| formula | system | theory | shortest H···H contact between neighboring molecules [Å] |
|---|---|---|---|
| crystalline Ti(C10H19BN)Cl3 | P21/c molecular crystal with 4 formula units in the primitive unit cell | rev-vdW-DF2 | 2.25 |